DFT results

Sn2Te3 (space group Pnma, no. 62) by vdW-DF3-opt2 → D_calc 6.38 g/cc, formation energy ΔE_cp relative to the most competing phases 65 meV/atom, N(E_F) 0.21 per eV per atom
BNZr3 (space group Cmcm, no. 63) by r2SCAN meta-GGA → D_calc 6.60 g/cc, formation energy ΔE_cp relative to the most competing phases 74 meV/atom, cohesive energy E_c 6.68 eV/atom, N(E_F) 0.54 per eV per atom
AlFe4Ge (space group C2/m, no. 12) by r²SCAN+rVV10 → compression modulus 156 GPa
Ga4KNa3Se6 (space group C2/m, no. 12) by r²SCAN+rVV10 → volume per atom 24.6 Å³/atom
Tl2CuNbS4 (space group C2/c), neutral S vacancy, S-rich by r2SCAN meta-GGA → formation energy E_f 3.36 eV
L12 Al3Li, (221) face by r2SCAN meta-GGA → γ_surf 0.91 J/m^2
Li2O9W2Zn2 (space group P-3c1, no. 165) by r2SCAN meta-GGA → elongation of the equilibrium crystal shape 1, flatness of the minimum-surface-energy crystal shape 1.78, proportion of the equilibrium particle surface occupied by the dominant facet type 41 %, Wulff-averaged surface energy 0.56 J/m^2, formation energy ΔE_f for a 5 nm crystallite -2.126 eV/atom, particle sphericity from the Wulff construction 0.85
AlCa2FO9Si2Ti (space group P1, no. 1) by r2SCAN meta-GGA → formation energy from the elements -3.38 eV/atom
Br2ClRb3 (space group P4/mmm, no. 123) by r²SCAN+rVV10 → compression modulus 21 GPa
Au2CuSr3 (space group Pnma, no. 62) by r²SCAN+rVV10 → shear modulus G 18 GPa, elastic modulus 47 GPa
rhodochrosite (MnCO3) (space group R-3c) by r²SCAN+U → D_calc 3.69 g/cc [observed: density 3.7 g/cm³ (rhombohedral, single crystal)]
Co6Fe (space group I4/mmm, no. 139), (110) face by r2SCAN meta-GGA → electron work function 4.89 eV
akdalaite (Al5HO8) by HSE06 hybrid DFT → computed bandgap 6.95 eV
Ag2MnSnTe4 (space group I-42m, no. 121) by r2SCAN meta-GGA → formation energy from the elements -0.27 eV/atom
C15 NbCo2 (space group Fd-3m) by r2SCAN meta-GGA → compression modulus 211 GPa
Cd2OS (space group I-42d, no. 122) by r²SCAN+rVV10 → shear modulus G 15 GPa, elastic modulus 42 GPa